Formula  Symmetry  System  Method  Remark  Result
monoclinic ordered Ba₀.₇₅Sr₀.₂₅PdTe  #5  biaxially strained by +1.5% in the (010) plane  DFT (r2SCAN)  -  longest distance from Te to its first shell of neighbours 2.731 Å; strain normal to the (010) plane -1.108 %
tetragonal Zn₄GeTeSe₄  #87  -  hybrid DFT (HSE06)  -  calculated band gap 0.0 eV
monoclinic Cu₂In₃Si₂ (copper indium silicide)  #12  -  DFT (PBEsol)  doubtful  density of states within about 0.2 eV of the Fermi level 0.354 states/eV per atom
C5H5Br2N  Pca21  at 3 GPa  rVV10  -  calculated smallest direct gap 2.109 eV
monoclinic ordered Hf₀.₂₅Zr₀.₇₅Si₂  #6  -  PET-MAD-S 1.6 (machine-learned potential)  -  volume 17 Å³/atom
1T-titanium(IV) sulfide  -  -  LDA (VWN)  doubtful: it includes the strain energy of another functional's geometry  energy relative to the C2/m structure -185.9 meV/atom
orthorhombic ScMn₂B₆ (scandium manganese boride)  #71  -  DFT (PBEsol)  -  volume 8 Å³/atom
monoclinic GdTaS₄ (gadolinium tantalum sulfide)  #15  -  hybrid DFT (HSE06)  -  largest spin moment on one atom 6.868 μB
tetragonal BaPbMnO₄ (barium lead manganese oxide)  #107  -  mBJ  -  net magnetic moment 0.0 μB/atom
monoclinic PNO₂F₆  #12  biaxially strained by +1% in the (001) plane  r2SCAN+D3(BJ)  -  lattice constant a 8.648 Å; lattice constant b 5.586 Å; lattice constant c 4.759 Å; density 2.759 g/cm³; mean distance to the nearest neighbour 1.472 Å; shortest distance from F to its first shell of neighbours 1.611 Å
monoclinic BiAsSb₂S₃Te₃  #6  -  r2SCAN+D3(BJ)  doubtful: the gap is so narrow that the bands may be crossed or inverted  calculated band gap 0.1 eV
orthorhombic Au-Pd-In compound AuPd₄In  #65  -  HSEsol  -  bulk modulus 175 GPa
rhombohedral As₄Te₃  #166  -  rev-vdW-DF2  -  formation energy 0.0 eV/atom
rhombohedral Ga₂AsPO₆  #160  -  DFT (r2SCAN)  -  formation energy -1.7 eV/atom
tetragonal In₂SnTe (indium tin telluride)  #122  -  SevenNet-l3i5 (machine-learned potential)  -  formation energy -0.1 eV/atom
C26H12S8  P-1  -  DFT (LDA)  -  calculated smallest direct gap 1.397 eV
orthorhombic Pd-Au compound PdAu  #74  -  DFT (PBEsol)  -  formation energy -0.1 eV/atom
monoclinic Fe₂Te (iron telluride)  #12  -  SCAN+rVV10  -  density of states within about 0.4 eV of the Fermi level 0.655 states/eV per atom; spin polarisation near the Fermi level -26.41 %; largest spin moment on one atom 2.711 μB
B2 CoGa  -  pressurized to 20 GPa  DFT (PBEsol)  -  density of states within about 0.2 eV of the Fermi level 0.618 states/eV per atom; mean Fermi velocity 2.866 10⁵ m/s
cubic ordered RbZn₀.₅Hg₀.₅F₃  #225  -  hybrid DFT (HSE06)  -  formation energy -2.4 eV/atom
trigonal ordered Ta₀.₅Nb₀.₅N  #164  biaxially strained by +1.5% in the (112̄0) plane  PET-OMat-S (machine-learned potential)  -  volume 11 Å³/atom
tetragonal Ca-Ni-Sn compound CaNiSn  #129  uniaxial [001] strain of +2%, laterally clamped  DFT (PBEsol)  -  calculated band gap 0.0 eV
Sn3Si2GeN8  Cm  at 10 GPa  DFT (PBEsol)  without LO-TO splitting  highest zone-center phonon frequency 914 cm-1
orthorhombic PbTi₂SnO₆ (lead titanium tin oxide)  #38  uniaxial [100] strain of -0.5%  mBJ  -  calculated band gap 1.9 eV